DFT results

crystal	case	method	remark	O 1s BE shift (initial state only) vs. mean O BE of the defect-free film [eV]	initial-state O 1s core-level binding energy shift relative to the same atom in the defect-free structure [eV]
amorphous InGaZnO4	O atom (bonded to 1 In and 3 Zn; to 1 In and 2 Zn without the defect; 3.10 Å from the defect) at an O vacancy (charge +2; the missing O was bonded to 1 In and 2 Ga; nearest metals In at 2.1 Å, Ga at 2.6 Å, Ga at 2.7 Å, Ga at 2.8 Å and Zn at 3.0 Å)	r²SCAN	not checked against measurements; a learned potential made the glass; includes a lasting rearrangement of the glass; without the cell's charged background, about 0.2 eV higher per unit of positive charge; with the core hole its sign may differ	-0.17	0.51